The (100) surface of SnCoRh₂ (I4/mmm, no. 139) (8.0 Å film) was studied in GGA-PBEsol, where its computed energy gap equals 0.00 eV.
The (10-10) surface of Pb₄S₂SeTe (R-3m, no. 166) (3.7 Å film) was studied in r²SCAN, where its computed energy gap equals 0.86 eV.
Mo₂Nb₃Ta₃ (R-3m, no. 166) was studied in GGA-PBEsol, where its computed energy gap equals 0.00 eV.
Within GGA-PBEsol, the (11-20) surface of CaLa2Ir (R-3m) (6.2 Å film) is found to have a computed energy gap of 0.00 eV.